Computed values

1. amorphous In-Ga-Zn oxide (In:Ga:Zn = 1:2:1), Ga atom (bonded to 5 O; 3.03 Å from the defect) at interstitial H (charge +1; as a hydroxyl; nearest metals Ga at 2.5 Å, In at 2.7 Å, Zn at 2.7 Å, In at 2.9 Å and Ga at 2.9 Å): LAK on r2SCAN geometries (remark: such values missed their lab check; a learned potential made the glass) NQCC C_Q for Ga-71 13.1 MHz
2. a-In–Ga–Zn–O with cation ratio In:Ga:Zn = 5:1:3, Ga atom (bonded to 4 O; 3.78 Å from the defect) at interstitial H (charge +1; as a hydroxyl; nearest metals Zn at 2.3 Å, In at 2.6 Å, In at 2.7 Å, In at 2.7 Å and Zn at 3.0 Å): r²SCAN (remark: such values missed their lab check; a learned potential made the glass) NQCC C_Q for Ga-71 12.6 MHz, asymmetry parameter of the nuclear quadrupole interaction 0.79
3. amorphous-phase InGaZnO4, Ga atom (bonded to 4 O; to 5 O without the defect; 2.36 Å from the defect) at an O vacancy (charge 0; the missing O was bonded to 2 In, 1 Ga and 1 Zn; nearest metals In at 2.0 Å, In at 2.1 Å, Ga at 2.4 Å, Zn at 2.4 Å and In at 3.2 Å): HSE06 on r2SCAN geometries (remark: such values missed their lab check; a learned potential made the glass) NQCC C_Q for Ga-71 -14.1 MHz
4. a-In–Ga–Zn–O with cation ratio In:Ga:Zn = 2:1:3, Ga atom (bonded to 4 O; 3.70 Å from the defect) at interstitial H (charge +1; as a hydroxyl; nearest metals Zn at 2.3 Å, Zn at 2.4 Å, Ga at 2.5 Å, In at 2.9 Å and In at 2.9 Å): HSE06 on r2SCAN geometries (remark: such values missed their lab check; a learned potential made the glass) NQCC C_Q for Ga-71 21.0 MHz
5. a-In–Ga–Zn–O with cation ratio In:Ga:Zn = 2:3:1, Ga atom (neighbours O at 1.84, 1.86, 1.87, 1.88 and 2.14 Å; nearest metal Zn at 3.05 Å; 2.36 Å from the defect) at interstitial H (charge +1; as a hydroxyl; nearest metals Ga at 2.4 Å, In at 2.4 Å, Zn at 2.5 Å, Ga at 2.6 Å and Ga at 2.9 Å): HSE06 on r2SCAN geometries (remark: such values missed their lab check; a learned potential made the glass) NQCC C_Q for Ga-71 -8.5 MHz, asymmetry parameter of the nuclear quadrupole interaction 0.60
6. amorphous In-Ga-O with In:Ga = 1:2, Ga atom (bonded to 4 O; 2.10 Å from the defect) at an O vacancy (charge +2; the missing O was bonded to 4 Ga; nearest metals Ga at 2.1 Å, Ga at 2.1 Å, Ga at 2.1 Å, Ga at 2.2 Å and Ga at 3.3 Å): r²SCAN (remark: such values missed their lab check; a learned potential made the glass; the sign means little, as η is near 1) NQCC C_Q for Ga-71 37.9 MHz, asymmetry parameter of the nuclear quadrupole interaction 0.91
7. amorphous In-Ga-Zn oxide (In:Ga:Zn = 3:1:2), Ga atom (bonded to 4 O; 3.30 Å from the defect) at an O vacancy (charge +2; the missing O was bonded to 2 In and 2 Zn; nearest metals Zn at 2.1 Å, In at 2.4 Å, In at 2.5 Å, Zn at 2.5 Å and In at 3.2 Å): LAK on r2SCAN geometries (remark: such values missed their lab check; a learned potential made the glass; the sign means little, as η is near 1) NQCC C_Q for Ga-71 -13.5 MHz
8. amorphous In-Ga-Zn oxide (In:Ga:Zn = 1:3:6), Ga atom (with a share of the trapped electrons; neighbours O at 1.97, 1.97 and 1.98 Å; H at 1.88 Å; nearest metal Zn at 2.37 Å; 1.82 Å from the defect) at an O vacancy holding one H (charge -1; as H on metal; the missing O was bonded to 2 Ga and 1 Zn; nearest metals Ga at 1.8 Å, Zn at 2.0 Å, Ga at 2.4 Å, Zn at 2.5 Å and Zn at 3.1 Å): HSE06 on r2SCAN geometries (remark: such values missed their lab check; a learned potential made the glass; it may ionize in a larger cell; metals trap two of the electrons, and in HSE06 such forms are almost never as stable as charge +1) NQCC C_Q for Ga-71 -20.5 MHz, asymmetry parameter of the nuclear quadrupole interaction 0.14
9. amorphous Ga-Zn oxide (Ga:Zn = 2:1), Ga atom (bonded to 4 O; 4.00 Å from the defect) at an O vacancy (charge 0; the missing O was bonded to 3 Ga; nearest metals Ga at 1.4 Å, Ga at 1.6 Å, Ga at 2.3 Å, Ga at 3.4 Å and Zn at 3.4 Å): LAK on r2SCAN geometries (remark: such values missed their lab check; a learned potential made the glass) NQCC C_Q for Ga-71 -9.4 MHz
10. amorphous In-Ga-O with In:Ga = 1:1, Ga atom (bonded to 5 O at 1.85 to 2.07 Å), defect-free, quenched sample 1: r2SCAN with semicore states (remark: such values missed their lab check; a learned potential made the glass; the sign means little, as η is near 1) NQCC C_Q for Ga-71 -19.1 MHz
11. amorphous-phase Ga2O3, Ga atom (bonded to 5 O at 1.90 to 2.01 Å) (the higher in coupling of 2 such), defect-free, quenched sample 4: r2SCAN with semicore states (remark: such values missed their lab check; a learned potential made the glass) NQCC C_Q for Ga-71 26.8 MHz
12. a-In–Ga–Zn–O with cation ratio In:Ga:Zn = 1:1:4, Ga atom (bonded to 4 O at 1.85 to 1.90 Å), defect-free, quenched sample 2: r2SCAN with semicore states (remark: such values missed their lab check; a learned potential made the glass) NQCC C_Q for Ga-71 23.2 MHz